Computed values

crystal  symmetry  case  functional  remark  surface energy [J/m2]
δ′-LiAl3  Pm-3m  (111) surface, 11.6 Å film  MACE-MPA-0 (machine-learned potential)  -  0.62
SnGe2O6  C2/c  (001) surface, 10.6 Å film  PBE+D3(BJ)  doubtful: it includes the strain energy of another functional's geometry  1.47
MgZn4S4Se  R3m, No. 160  (11-20) surface, film thickness 7.7 Å  DFT-PBEsol  -  0.49
WMo2Si6  C222, No. 21  (001) surface, film thickness 19.7 Å  DFT-r2SCAN  -  2.04
InGaS2  Pmn2_1, No. 31  (100) surface, film thickness 5.7 Å  DFT-PBEsol  -  0.68
SnSiO4  P-42_1m, No. 113  (001) surface, film thickness 11.9 Å  SevenNet-0 (machine-learned potential)  -  2.04
B20 PtAl  P2_13, No. 198  (110) surface, film thickness 10.3 Å  PET-OMAD-S (machine-learned potential)  -  1.83
Mn2HgS3  Imm2, No. 44  (100) surface, film thickness 6.1 Å  DFT-PBE  -  0.40
IrNiGeSi  Pmc21  (010) surface, 11.8 Å film  DFT-r2SCAN  doubtful: it includes the strain energy of another functional's geometry  2.59
titanium monosilicide  Cmmm, No. 65  (100) surface, film thickness 10.9 Å  AM05  doubtful: it includes the strain energy of another functional's geometry  1.75
monoclinic HfO2  P21/c  (001) surface, 13.1 Å film  DFT (LDA)  doubtful: it includes the strain energy of another functional's geometry  2.00
NaCl-type lutetium monosulfide  -  (001) surface, film thickness 10.6 Å  DFT-PBEsol  -  0.77
SrTiNi2Sb2  R3m  (11-20) surface, 6.5 Å film  DFT-PBE  -  1.05
Ni2CuAl  Pmm2, No. 25  (110) surface, film thickness 4.2 Å  DFT-PBE  doubtful: it includes the strain energy of another functional's geometry  1.38
MnP-type zirconium monotelluride  Pnma, No. 62  (001) surface, film thickness 10.6 Å  DFT-PBE  -  1.03
Ga2NAs  C2/m, No. 12  (110) surface, film thickness 3.4 Å  DFT-PBEsol  -  0.67